Calculations on tetragonal BaSrMo<sub>2</sub>O<sub>8</sub> (I-4m2, no. 119) with DFT-r2SCAN yield a frequency of the strongest IR mode of 826 1/cm, an intensity of the strongest IR band of 3230 km/mol, a total integrated IR intensity of 6977 km/mol and a highest LO frequency of the IR-active modes of 933 1/cm.

Calculations on ZrTe5 (Cm) with r2SCAN+rVV10 and r2SCAN yield a frequency of the strongest IR mode of 30 1/cm, an intensity of the strongest IR band of 469 km/mol, a total integrated IR intensity of 1941 km/mol and a highest LO frequency of the IR-active modes of 223 1/cm.